First-principles data

When Ta4CN [C2/m, monoclinic] is calculated with PBEsol, the average DOS within approximately ±0.2 eV of the Fermi level is 0.377 states/eV per atom, the Hill shear modulus is 145.4 GPa, the Young's modulus (Voigt–Reuss–Hill average) is 372.2 GPa, the Hill-averaged Poisson ratio is 0.280, the polycrystalline longitudinal elastic wave velocity v_l is 5.539 km s⁻¹ and the polycrystalline transverse sound velocity is 3.064 km s⁻¹.
When a neutral Hf antisite on the Ta site (Hf_Ta) in a sheet of Hf2TaSe6 (supercell size: 36 atoms) is calculated with HSE06, the average DOS within approximately ±0.4 eV of the Fermi level is 0.280 states/eV per atom.
We ran LDA on Cs2BaSn2S4(010) [C2/m, monoclinic] (t_film = 8.3 Å) and found that its ionisation energy is 3.64 eV.
When Mg7BeC16 [Cm, monoclinic] (closely spaced dopants) is calculated with AM05 (remark: doubtful: it includes the strain energy of another functional's geometry), the pair interaction energy E_int (negative values indicate attraction) is -0.565 eV.